Simulation summary

triclinic Zn2Hf3Ta2O13 (P1) / DFT-HSE06 / calculated band gap 5.04 eV
orthorhombic BaAg2SiS4 (I222) / DFT-HSE06 / calculated band gap 1.95 eV; vs experimental value: BaAg2SiS4 (tetragonal, I-42m): band gap 2.2 eV
triclinic Sb2OS2 (P-1) / DFT-HSE06 / calculated band gap 0.89 eV
tetragonal Li2MnPt2 (I4/mmm) / DFT-r2SCAN / calculated band gap 0.00 eV
vacancy-ordered double perovskite Rb2SnBr6 / DFT-HSE06 / calculated band gap 2.08 eV
tetragonal Ag2HgSnSe4 (I-4) / DFT-HSE06 / calculated band gap 0.53 eV
orthorhombic Ti2CuAlB6 (Pmmm), no spin / DFT-r2SCAN / calculated band gap 0.00 eV
orthorhombic Ra2BiI (Amm2) / DFT-HSE06 / calculated band gap 0.00 eV
orthorhombic NaCdI3 (Fmmm) / DFT-HSE06 / calculated band gap 4.14 eV
monoclinic NaZnB2O4F (P21) / r²SCAN+rVV10 / calculated band gap 4.31 eV
LiBeBN2 (P-421m) / DFT-PBE / calculated band gap 4.60 eV
rhombohedral YSbO3 (R-3) / r²SCAN+U / calculated band gap 3.73 eV
monoclinic Mg(BF4)2 (C2/m) / DD-r²SCANH / calculated band gap 15.51 eV
monoclinic Rb3BP2 (C2/c) / HSEsol / calculated band gap 2.36 eV
monoclinic Tl2Pt3S4 (P2/m) / DFT-HSE06 / calculated band gap 0.81 eV
CuAsF5 (P21) / DFT-r2SCAN / calculated band gap 2.07 eV
hexagonal SrCa2P2 (P63/mmc) / HSEsol / calculated band gap 2.01 eV
orthorhombic BaAl4S7 (Fmm2) / r²SCANh / calculated band gap 3.69 eV
L21 Ni2ZrAl / DFT-r2SCAN / calculated band gap 0.00 eV; vs experimental value: band gap 0 eV (Heusler, a metal, no gap)
monoclinic Fe2PtBr8 (C2/m) / r²SCAN+U+rVV10 / calculated band gap 1.54 eV
orthorhombic BaAgScTe3 (Cmcm) / HSEsol / calculated band gap 0.93 eV
Fr3Sb2Cl9 (R3m) / r²SCAN+rVV10 / calculated band gap 2.94 eV
orthorhombic K5Na3Pt4As8 (Pmm2) / DFT-HSE06 / calculated band gap 0.51 eV
tetragonal BaMgNH (P4/nmm) / DFT-HSE06 / calculated band gap 2.87 eV
triclinic FeAu(CN)3 (P-1) / DFT-r2SCAN / calculated band gap 0.71 eV
Rb2AuSb (Cmcm) / DFT-r2SCAN / calculated band gap 1.41 eV
BaRhF7 (P-1) / DFT-r2SCAN / calculated band gap 0.39 eV
monoclinic UNbO4(OH)2 (Cm) / DFT-HSE06 / calculated band gap 3.51 eV
tetragonal CeEuAl2O6 (P4/mmm) / DFT-PBE / calculated band gap 0.00 eV
rhombohedral Li2Mg3Si2 (R3m) / DFT-r2SCAN / calculated band gap 0.23 eV
rhombohedral K4PtAu2 (R-3m) / DFT-HSE06 / calculated band gap 1.44 eV
hexagonal KCuSe (P63/mmc) / HSEsol / calculated band gap 1.33 eV